We ran r2SCAN+rVV10 on bis(ethylcyclopentadienyl)ruthenium adsorbed on a full inhibitor layer of acetic acid (bound by AcOH + OH* → C2H3O2* + H2O; 6.7 per nm²), less one molecule per cell, on amorphous HfO2 film surface with an areal OH density of 6.7/nm² (simulation cell cross-section 1.19 nm²) (remark: not checked against measurements; one patch of a glass that a learned potential made) and found that its molecular adsorption energy (negative if bound) is -0.68 eV.

When H2 adsorbed on clean ruthenium (0001) surface (simulation cell cross-section 1.01 nm²) is calculated with RPBE//r2SCAN+rVV10 (remark: not checked against measurements; the adsorbed molecule has a nearly broken bond), the molecular adsorption energy (negative if bound) is -0.27 eV.

When tricarbonyl(2,3-dimethylbutadiene)ruthenium adsorbed on clean molybdenum (110) surface (simulation cell cross-section 1.12 nm²) is calculated with RPBE//r2SCAN+rVV10 (remark: not checked against measurements), the molecular adsorption energy (negative if bound) is -2.37 eV.

When RuO4 adsorbed on a full inhibitor layer of methanethiol (bound by MeSH → CH3S* + ½ H2; 6.1 per nm²), less one molecule per cell, on bare Cu(111) (1.48 nm² cell) is calculated with r2SCAN+rVV10 (remark: not checked against measurements; the inhibitors move aside, over an unknown barrier), the molecular adsorption energy (negative if bound) is -3.01 eV.

We ran optB88-vdW//r2SCAN+rVV10 on HfCl4 adsorbed on a full inhibitor layer of 2,2,6,6-tetramethyl-3,5-heptanedione (enol) (bound by Hthd + OH* → C11H19O2* + H2O; 1.4 per nm²) on amorphous SiO2 film surface with an areal OH density of 4.1/nm² (simulation cell cross-section 1.45 nm²) (remark: not checked against measurements; one patch of a glass that a learned potential made; the reference layer relaxed to a lower form; the slab has a lower form) and found that its molecular adsorption energy (negative if bound) is -1.10 eV.

We ran rev-vdW-DF2//r2SCAN+rVV10 on (cyclopentadienyl)tris(dimethylamido)hafnium adsorbed on a full inhibitor layer of diethyl sulfide (bound by Et2S → C2H5S* + C2H5*; 2.7 per nm²), less one molecule per cell, on clean tungsten (110) surface (simulation cell cross-section 1.48 nm²) (remark: not checked against measurements; the inhibitors move aside, over an unknown barrier) and found that its molecular adsorption energy (negative if bound) is -0.93 eV.

We ran ωB97M-V//r2SCAN+rVV10 on butylamine adsorbed on amorphous Al2O3 film surface with an areal OH density of 7.2/nm² (simulation cell cross-section 1.11 nm²) (remark: not checked against measurements; one patch of a glass that a learned potential made; the slab has a lower form) and found that its molecular adsorption energy (negative if bound) is -1.73 eV.

When (cyclopentadienyl)tris(dimethylamido)hafnium adsorbed on a full inhibitor layer of butyltrihydroxysilane (bound by Si(nBu)(OH)3 + NH2* → SiC4H11O3* + NH3; 3.4 per nm²), less one molecule per cell, on amorphous Si3N4 with 4.3 NH2 and 4.3 NH per nm² (1.16 nm² cell) is calculated with ωB97M-V//r2SCAN+rVV10 (remark: not checked against measurements; one patch of a glass that a learned potential made; the reference layer relaxed to a lower form; the slab has a lower form), the molecular adsorption energy (negative if bound) is -1.23 eV.

We ran optB88-vdW//r2SCAN+rVV10 on dicarbonyl(methylcyclopentadienyl)(nitrosyl)molybdenum adsorbed on clean TiN(100) (simulation cell cross-section 1.16 nm²) (remark: not checked against measurements) and found that its molecular adsorption energy (negative if bound) is -2.58 eV.